Simulation summary

[r²SCAN+rVV10] TaHf2Se6 in P-31m: exfoliation energy = 21.3 meV/Å²
[rev-vdW-DF2] PbZnCaAs2 in R-3m: exfoliation energy = 22.6 meV/Å²